Simulation summary

compound; system; theory; remark; result
cubic perovskite SrSiO3; Si interstitial (Si_{i}); r2SCAN with HSE06 band edges; further charges may be stable; "trap level E_t − E_v (2+/4+) 1.70 eV; trap depth E_c − E_t (2+/4+) 3.01 eV; trap level E_t − E_v (1+/2+) 4.67 eV; trap depth E_c − E_t (1+/2+) 0.04 eV; trap level E_t − E_v (0/1+) 4.70 eV; trap depth E_c − E_t (0/1+) 0.01 eV"
monoclinic ZrO2; Mg-Mg pair (MgZr–MgZr); r²SCAN; the host may rearrange around Mg_Zr–Mg_Zr(-1); trap level E_t − E_v (2-/1-) 0.84 eV